PBEsol+D3 run on rhombohedral ZnInAsSe (R3m) finished: heat of formation = -0.36 eV atom⁻¹
DFT-r2SCAN run on orthorhombic Mg2Zn2STe3 (Pmm2) finished: longest S–X distance (X = first-shell neighbor) = 2.473 angstrom
DFT-HSE06 run on monoclinic Cs3LaSc2S6 (cesium lanthanum scandium sulfide) (Cm) finished: polycrystalline transverse sound velocity = 2.419 km s⁻¹, Debye temperature derived from elastic moduli = 263.6 K
DFT-r2SCAN run on CsRbGaInO4 (P2/m) (remark: doubtful) finished: harmonic average of the effective mass of holes over crystal directions = 1.498 m_0
DFT-r2SCAN run on monoclinic CuAg2Ni3O6 (copper silver nickel oxide) (C2/m) (remark: doubtful) finished: polycrystalline shear modulus in the Voigt-Reuss-Hill approximation = 29.77 GPa, aggregate Young's modulus Y (VRH) = 84.50 GPa, highest Γ-point phonon frequency of the simulation cell = 571.1 cm⁻¹, polycrystalline Poisson's ratio ν (Hill average) = 0.419, polycrystalline P-wave velocity = 5.377 km s⁻¹, polycrystalline transverse sound velocity = 2.003 km s⁻¹
DFT-r2SCAN run on orthorhombic NbMo2Si6 (niobium molybdenum silicide) (C222), +2% biaxial strain in the (001) plane finished: V/N = 14.1 Å3/atom
PET-OMAD-S (machine-learned potential) run on Zr2TaRu6Al3 (Cmmm) finished: bulk modulus = 203 GPa
DFT-HSE06 run on cubic Mg2GeSe4 (Fd-3m), at 4.5 GPa finished: V/N = 21.5 Å3/atom